Crystal & System & Theory & Remark & Result \\
\hline
amorphous HfO2 with 6.7 OH per nm² & tetraisopropoxohafnium adsorbed, 2.39 nm² cell & transition-state theory on ωB97M-V//r²SCAN+rVV10 & not checked against measurements; one patch of a glass that a learned potential made & activation energy for molecular desorption from the Arrhenius equation at 250 °C 3.54 eV; log10 of the molecular desorption rate constant in s⁻¹ at 150 °C -18.7; log10 of the molecular desorption rate constant in s⁻¹ at 250 °C -10.6; log10 of the molecular desorption rate constant in s⁻¹ at 350 °C -5.2; log10 of the molecular desorption rate constant in s⁻¹ at 450 °C -1.2 \\
Ru(0001) + (2×2)-O_hcp at θ = 1/4 & tetrakis(dimethylamido)hafnium adsorbed on a full inhibitor layer of aniline (bound by aniline → C6H6N* + ½ H2; 4.0 per nm²), surface cell area 1.76 nm² & transition-state theory on optB88-vdW//r²SCAN+rVV10 & not checked against measurements; with estimated vibrations & log10 of the molecular desorption rate constant in s⁻¹ at 150 °C 9.9; log10 of the molecular desorption rate constant in s⁻¹ at 250 °C 11.7; log10 of the molecular desorption rate constant in s⁻¹ at 350 °C 12.9 \\
clean Cu(111) & reaction 2 PC6H6O3* → PC6H6O2* + PC6H5O3* + HO* at a full inhibitor layer of phenylphosphonic acid (bound by PhPO3H2 → PC6H6O3* + ½ H2; 4.7 per nm²), surface cell area 1.48 nm² & optB88-vdW//r²SCAN+rVV10 & r2SCAN+rVV10 missed its lab check on layers' densities and losses & kinetic barrier 2.65 eV \\
clean TiN(100) & reaction Co(CO)3(NO) → O* + C3CoNO3* at a full inhibitor layer of aniline (bound by aniline → C6H6N* + ½ H2; 4.5 per nm²), 1.78 nm² surface unit cell, gas-phase pressure of 10 Pa & transition-state theory on r²SCAN+rVV10 & not checked against measurements; with estimated vibrations & Arrhenius activation energy referenced to the adsorbed state at 250 °C 1.91 eV; log10 of the pre-exponential factor for the reaction from the adsorbed state in s⁻¹ at 250 °C 10.6; log k (base 10, k in s⁻¹) for the surface reaction from the adsorbed state at 250 °C -7.8; log10 of the backward rate constant (s⁻¹) at 250 °C -6.7; lg of the reactive collision probability at the surface at 250 °C -22.7 \\
clean W(110) & bis(diethylamino)silane adsorbed on a full inhibitor layer of aniline (bound by aniline → C6H6N* + ½ H2; 2.7 per nm²), surface cell area 1.48 nm² & transition-state theory on rev-vdW-DF2//r²SCAN+rVV10 & not checked against measurements; with estimated vibrations & activation energy for molecular desorption from the Arrhenius equation at 250 °C 0.65 eV; log10 of the molecular desorption rate constant in s⁻¹ at 150 °C 11.1; log10 of the molecular desorption rate constant in s⁻¹ at 250 °C 12.6 \\
bare amorphous Al2O3 & tricarbonyl(2,3-dimethylbutadiene)ruthenium adsorbed, 1.11 nm² cell & optB88-vdW//r²SCAN+rVV10 & not checked against measurements; one patch of a glass that a learned potential made & energy change on adsorption of the intact molecule (negative if bound) -1.32 eV \\
Si(100)-(2×1), with one H on each dimer atom, carrying the product of Si-H* + Ru(C6H6)(chd) → Si-Ru(C6H6)(chd·H)* & reaction Ru(C6H6)(chd·H)* + H2 → Ru(chd·H)(H2)* + C6H6 (with the co-reactant's H-H bond parted), 1.18 nm² cell & r²SCAN+rVV10 & not checked against measurements & reaction energy from the separated reactants to the separated products -0.30 eV \\
α-cristobalite SiO2(101) with 4.9 single silanols per nm² & reaction O-H* + MoCl5 → O-MoCl4* + HCl at a full inhibitor layer of (dimethylamino)trimethylsilane (bound by SiMe3(NMe2) + H* → SiC3H9* + C2H7N; 2.5 per nm²), less one molecule per cell,, 1.63 nm² cell, gas at 10 Pa & transition-state theory on HSE06-D3(BJ)//r²SCAN+rVV10 & not checked against measurements; an unconfirmed saddle; with estimated vibrations & log10 of the site-normalised net rate (s⁻¹) at 250 °C, parallel reactions not considered 1.1; log10 of the site-normalised net rate (s⁻¹) at 400 °C, parallel reactions not considered 0.4; log10 of the site-normalised net rate (s⁻¹) at 550 °C, parallel reactions not considered 0.0 \\